DFT results

r2SCAN shifted to the HSE06 gap predicts that Sn3O4 (Pbam) has a refractive index at long wavelengths of 2.29, an electronic permittivity of 5.24, a refractive index at 589 nm of 2.48, a birefringence at long wavelengths of 0.377, a birefringence at 589 nm of 0.557 and an onset of direct absorption at 1 per μm of 2.78 eV. r²SCAN gives Ta2WB2 (P4/mbm) a mean Bader charge (Ta) of 1.33 e, a mean Bader charge (W) of -0.08 e and a mean Bader charge (B) of -1.29 e. r²SCAN gives Zn3GaB6PO12 (R3m) an electron density of states mass of 0.59 m_e, an effective density of conduction states at 300 K of 1.1e+19 per cm³, a distance to the next conduction band of 1.12 eV, a hole mass of 3.5 m_e, a hole density of states mass of 14 m_e and an effective density of valence states at 300 K of 1.3e+21 per cm³. r2SCAN+rVV10 predicts that α-UO2(OH)2 has a bulk over shear modulus of 2.24, a longitudinal sound speed of 3.91 km/s, a transverse sound speed of 2.07 km/s, a mean sound speed of 2.32 km/s, a Debye temperature of 315 K and a minimum lattice thermal conductivity of 0.94 W/(m K).